Calculated properties

Crystal; Space group; System; Theory; Remark; Result
Ag2FeVS4; Amm2; -; r²SCAN; not the ground state; "ν_VRH 0.403; longitudinal sound speed in the polycrystalline material 4.380 km/s; isotropic aggregate VS 1.770 km/s; Debye temperature from elastic constants 215.4 K"
Cr₃NbC₄; Pm3̄m, no. 221; -; HSE06; -; "ν_VRH 0.247; longitudinal sound speed in the polycrystalline material 8.626 km/s; isotropic aggregate VS 4.997 km/s; Debye temperature from elastic constants 773.4 K"
B2 YAu; Pm-3m; -; PET-OMAD-S (machine-learned potential); -; "ν_VRH 0.329; longitudinal sound speed in the polycrystalline material 3.563 km/s; isotropic aggregate VS 1.799 km/s; Debye temperature from elastic constants 213.3 K"
Sr₆GeO₈; Fm3̄m, no. 225; -; rigid-ion Morse (force field); -; "ν_VRH 0.254; longitudinal sound speed in the polycrystalline material 5.399 km/s; isotropic aggregate VS 3.101 km/s; Debye temperature from elastic constants 399.0 K"
AlCr₆Ge; Pm3̄, no. 200; -; PBEsol; -; "ν_VRH 0.250; longitudinal sound speed in the polycrystalline material 7.668 km/s; isotropic aggregate VS 4.425 km/s; Debye temperature from elastic constants 645.0 K"
SnHf₃O₈; P4̄3m, no. 215; -; r²SCAN; -; "ν_VRH 0.408; longitudinal sound speed in the polycrystalline material 5.592 km/s; isotropic aggregate VS 2.203 km/s; Debye temperature from elastic constants 334.8 K"
AuNi₄Hf; F4̄3m, no. 216; -; HISS; -; "ν_VRH 0.300; longitudinal sound speed in the polycrystalline material 5.071 km/s; isotropic aggregate VS 2.712 km/s; Debye temperature from elastic constants 386.5 K"
V7Ge; Pm-3; -; PBEsol; -; "ν_VRH 0.304; longitudinal sound speed in the polycrystalline material 6.800 km/s; isotropic aggregate VS 3.606 km/s; Debye temperature from elastic constants 509.9 K"
KNaTe; F4̄3m, no. 216; -; PBEsol; -; "ν_VRH 0.326; longitudinal sound speed in the polycrystalline material 3.034 km/s; isotropic aggregate VS 1.542 km/s; Debye temperature from elastic constants 152.7 K"
Cd6ZrO8; Fm-3m; -; PBEsol+U+D3(BJ)-ATM; -; "ν_VRH 0.345; longitudinal sound speed in the polycrystalline material 5.114 km/s; isotropic aggregate VS 2.490 km/s; Debye temperature from elastic constants 350.6 K"
Cu₃MnNi₄; Fmm2, no. 42; -; PBEsol; -; "ν_VRH 0.315; longitudinal sound speed in the polycrystalline material 5.730 km/s; isotropic aggregate VS 2.975 km/s; Debye temperature from elastic constants 446.3 K"
GaBa₃O; Pm3̄m, no. 221; -; HSE06; -; "ν_VRH 0.305; longitudinal sound speed in the polycrystalline material 3.256 km/s; isotropic aggregate VS 1.725 km/s; Debye temperature from elastic constants 180.4 K"
CaTiF6; Fm-3m; -; PBEsol; -; ν_VRH 0.323
Na₂RbP; Fm3̄m, no. 225; -; PBEsol; doubtful: two programs disagree under PBEsol; "ν_VRH 0.304; longitudinal sound speed in the polycrystalline material 3.731 km/s; isotropic aggregate VS 1.980 km/s; Debye temperature from elastic constants 226.9 K"
antifluorite distrontium silicide; -; -; r²SCAN; -; "ν_VRH 0.238; longitudinal sound speed in the polycrystalline material 4.342 km/s; isotropic aggregate VS 2.546 km/s; Debye temperature from elastic constants 252.1 K"
IrTa₃; Pm3̄n, no. 223; -; PBEsol; -; "ν_VRH 0.285; longitudinal sound speed in the polycrystalline material 4.894 km/s; isotropic aggregate VS 2.681 km/s; Debye temperature from elastic constants 348.1 K"
Ca4Ru; Pm-3m; -; HSE06; -; "ν_VRH 0.278; longitudinal sound speed in the polycrystalline material 4.462 km/s; isotropic aggregate VS 2.474 km/s; Debye temperature from elastic constants 251.4 K"
BiRhS; P2₁3, no. 198; -; PBEsol; -; "ν_VRH 0.284; longitudinal sound speed in the polycrystalline material 4.658 km/s; isotropic aggregate VS 2.556 km/s; Debye temperature from elastic constants 317.4 K"
zinc-blende SiGe; F4̄3m, no. 216; at 3 GPa; r²SCAN; -; "ν_VRH 0.223; longitudinal sound speed in the polycrystalline material 6.768 km/s; isotropic aggregate VS 4.041 km/s; Debye temperature from elastic constants 485.7 K"
CoMnB; Ima2, no. 46; -; PBEsol; -; "ν_VRH 0.275; longitudinal sound speed in the polycrystalline material 7.638 km/s; isotropic aggregate VS 4.257 km/s; Debye temperature from elastic constants 689.6 K"
TaRhBa₂O₆; Fm3̄m, no. 225; -; PBEsol; -; "ν_VRH 0.269; longitudinal sound speed in the polycrystalline material 6.149 km/s; isotropic aggregate VS 3.457 km/s; Debye temperature from elastic constants 487.1 K"
Lu4NO3; Pm-3m; -; PBEsol; -; "ν_VRH 0.235; longitudinal sound speed in the polycrystalline material 5.062 km/s; isotropic aggregate VS 2.979 km/s; Debye temperature from elastic constants 422.3 K"
WTaGe₂; Pm, no. 6; -; PBEsol; -; "ν_VRH 0.362; longitudinal sound speed in the polycrystalline material 4.497 km/s; isotropic aggregate VS 2.093 km/s; Debye temperature from elastic constants 276.7 K"
TiMnCoSn; F-43m; -; HISS; -; "ν_VRH 0.218; longitudinal sound speed in the polycrystalline material 6.814 km/s; isotropic aggregate VS 4.090 km/s; Debye temperature from elastic constants 568.0 K"